Calculated properties

| Compound | Space group | Functional | Optical absorption per unit volume of a small spherical particle in water between 400 and 700 nm [μm²/μm³] | Optical absorption per unit volume of a small spherical particle in water between 700 and 1350 nm [μm²/μm³] |
|---|---|---|---|---|
| Ca4Sb2N | #139 | r2SCAN+rVV10 | 1.8 | 19 |
| PdPt9Sn2 intermetallic | #123 | DFT-r2SCAN | 13 | 3.7 |
| MgVPt2 intermetallic | #123 | DFT-r2SCAN | 15 | 3.8 |
| TiFeRuIr | F-43m | DFT-r2SCAN | 6.9 | 2.9 |
| ZrAgAuIn | F-43m | DFT-r2SCAN | 13 | 5.8 |
| VNiRuIr intermetallic | #47 | DFT-r2SCAN | 6.4 | 2.0 |
| Ni2RhBi4 intermetallic | #12 | DFT-r2SCAN | 14 | 4.1 |
| Mn2TaAl intermetallic | #123 | DFT-r2SCAN | 13 | 5.6 |
| ScNi3Al9 | R32 | DFT-r2SCAN | 9.2 | 4.1 |
| YMg4Pd15 | P4/mmm | DFT-r2SCAN | 17 | 6.5 |
| Mg6RhPd intermetallic | #139 | DFT-r2SCAN | 16 | 4.0 |
| Ca2MgCu intermetallic | #63 | DFT-r2SCAN | 39 | 5.7 |